Formula; Case; Functional; Remark; Energy of the transition state less that on the clean surface, both relative to the gas [eV]
formation of Mo* and I* from MoI* on the Mo(110) surface with O preadsorbed at an areal density of 8.0 nm⁻²; supercell area of 1.12 nm²; RPBE//rev-vdW-DF2; "the barrier may be too high, as the path starts above the reactants' lowest state; the layer rearranges into a higher form than its reference, and a lower one may exist"; 1.90
the reaction N2H4* → NH2NH* + H* on Ru(0001) precovered with 1.9 acac per nm²; 1.59 nm² cell, acac: acetylacetonate; optB88-vdW//rev-vdW-DF2; "the same calculation in rev-vdW-DF2 missed its lab check on clean surfaces' barriers; the barrier may be far too high, as the path may not begin at the reactant's lowest pose; the clean surface's cell may differ in width"; -0.01